First-principles data

Crystal & Space group & Method & Energy of formation [eV per atom] \\
\hline
Ni$_{16}$AuPd$_3$V$_4$ & #215 & PET-OMat-S (machine-learned potential) & -0.1 \\